First-principles data

At the DFT-HSE06 level, Te3O7 [P-1] shows a computed least direct gap of 3.04 eV.

At the an independent-particle absorption spectrum (r²SCAN+rVV10, shifted to HSE06's gap) level, CdKP [P4/nmm] shows a limiting solar efficiency of a film 100 nm thick of 18.1 %, a birefringence at 589 nm of 0.086, a refractive index at 589 nm of 3.20 and a computed height of the onset of absorption above the band gap of 0.07 eV.